First-principles data

formula	symmetry	case	functional	remark	result
hexagonal Ca3Ga3Ge2Rh	P-62m, hexagonal	neutral germanium-site vacancy (VGe), 27-atom cell, chemical potentials of the pure elements	DFT-PBEsol	-	E_f 1.1 eV
tetragonal Al5MgSc4	P4/mmm, tetragonal	(101) slab, 6.2 Å thick film	HSEsol	-	calculated energy gap 0.0 eV
IrRu2Sc3	-	(10-10) surface slab, ~8 Å thick ({211} of the parent cubic lattice), outermost Ir replaced by Pt	MS-PBEl	-	density of states within about 0.2 eV of the Fermi energy 0.550 states/eV per atom
monoclinic ordered Hf0.6Zr0.4Se2	C2/m, monoclinic	ultrathin sheet, 1-layer-thick film	HSE06+D3	-	valence band maximum below the vacuum level 6.1 eV
cubic Co3Si	Pm-3m, cubic	neutral silicon-site vacancy (VSi), simulation box of 32 atoms	TM	-	density of states within about 0.4 eV of the Fermi energy 1.250 states/eV per atom; spin polarisation of the electronic states near the Fermi level -67.24 %; max. atomic spin moment m_s 1.430 Bohr magnetons
Ca3YAu4	Im-3m	neutral O interstitial, 32-atom cell, from the pure elements	optB86b-vdW	doubtful: it includes the strain energy of another functional's geometry	E_f -3.6 eV
monoclinic CLa6N2O3	C2/m, monoclinic	neutral lanthanum-site vacancy (VLa) (next to 3 N and 3 O), 36-atom cell, chemical potentials of the pure elements	DFT-r2SCAN	-	E_f 2.8 eV
Ruddlesden–Popper Cr3O10Sr4	-	-	DFT-PBEsol	not the ground state	density of states within about 0.4 eV of the Fermi energy 0.465 states/eV per atom; spin polarisation of the electronic states near the Fermi level 85.62 %; max. atomic spin moment m_s 1.637 Bohr magnetons
tetragonal GeLaMn2Si	I4mm, tetragonal	rhenium incorporated on the manganese sublattice (ReMn), 1 of 10 replaced	r2SCAN+rVV10	-	density of states within about 0.4 eV of the Fermi energy 0.554 states/eV per atom; spin polarisation of the electronic states near the Fermi level -27.88 %; net spin magnetisation per cell 33.97 Bohr magnetons; max. atomic spin moment m_s 3.879 Bohr magnetons
rhombohedral ordered Sn0.4Ge0.6Se0.2Te0.8	R3m, rhombohedral	(11-20) slab, 6.5 Å thick film	PET-OMAD-S (machine-learned potential)	doubtful: the cell's symmetry or starting geometry may have kept it from a lower structure	surface energy per unit area 0.5 J/m2
NiAg2Cu5	Pmmm	Pt substituting for Cu (next to 2 Ag and 10 Cu), 1 in 20	DFT-HSE06	-	ΔE_sub -0.9 eV
tetragonal ordered Cs0.5K0.5MgSb0.25As0.75	I4mm, tetragonal	-	DFT-HSE06	-	K_0 20 GPa
VRh2	Pnma	-	r2SCAN+SOC	doubtful: it includes the strain energy of another functional's geometry	heat of formation -0.4 eV atom⁻¹
CaV2O6	C2/m	Se substituting for V, 1 in 6	MGGAC	-	net spin magnetisation per cell 0.985 Bohr magnetons; max. atomic spin moment m_s 0.205 Bohr magnetons
monoclinic Mo3Nb2W6	C2/m, monoclinic	(110) slab, 8.8 Å thick film	DFT-PBEsol	-	density of states within about 0.2 eV of the Fermi energy 0.841 states/eV per atom
tetragonal MoNTi	I41md, tetragonal	(110) slab, 7.4 Å thick film	DFT-PBEsol	-	surface energy per unit area 3.0 J/m2
trigonal AlCNbTi	P-3m1, trigonal	neutral carbon-site vacancy (VC) (next to 6 Ti), simulation box of 32 atoms	DFT-PBEsol	-	density of states within about 0.4 eV of the Fermi energy 0.447 states/eV per atom
triclinic MnSe4TiV	P1, triclinic	-	DFT-PBEsol	-	density of states within about 0.4 eV of the Fermi energy 0.551 states/eV per atom; max. atomic spin moment m_s 3.712 Bohr magnetons
Ti2TlInSn2	Pm	-	DFT-r2SCAN	-	calculated energy gap 0.0 eV
tetragonal Al5CoMn4	P4/mmm, tetragonal	-	DFT-PBEsol	-	C13 119.2 GPa; C33 171.6 GPa; C44 140.1 GPa; max. atomic spin moment m_s 2.261 Bohr magnetons; ν_VRH 0.239; longitudinal sound velocity v_l (polycrystalline) 7.114 km s⁻¹
monoclinic Cl2HTl	P21/m, monoclinic	ultrathin sheet, number of layers: 2	DFT-PBEsol	-	calculated lowest direct bandgap 3.340 eV
monoclinic As5Ga2In4P	C2, monoclinic	tin incorporated on the indium sublattice (SnIn) (next to 3 As and 1 P), 1 of 12 replaced	DFT (LDA)	-	calculated electronic gap between occupied and empty levels 0.000 eV
GaMg4Zn	-	(110) surface slab, thickness: approx. 12 Å	DFT-r2SCAN	doubtful	density of states within about 0.2 eV of the Fermi energy 0.411 states/eV per atom
rhombohedral BeS3SeZn3	R3m, rhombohedral	-	DFT-HSE06	-	K_0 76 GPa